First-principles data

With RPBE, we obtain for Cu substituting for Rh at the Σ5 (310)[001] symmetric tilt grain boundary in RhAl with the CsCl structure (one solute atom per 0.84 nm²) (remark: not checked against measurements) a segregation energy from a substitutional site in bulk RhAl (negative if bound) (most stable site) of -1.00 eV.
Calculations on S substituting for Al at the coincidence interface of RhAl(110) with O-terminated α-quartz SiO2(0001) (substituting on the most compressed Al site, one solute atom per 1.25 nm², matched at 10:6 surface cells, rotated by 0°, SiO2 strained by 0.9% and -1.1%) with DFT (r2SCAN) (remark: not checked against measurements; an idealized interface, with no sites tried inside the SiO2; the partner has distorted; a lower structure may exist; the solute relaxes over 1 Å off that site) yield a segregation energy from a substitutional site in bulk RhAl (negative if bound) of -0.59 eV.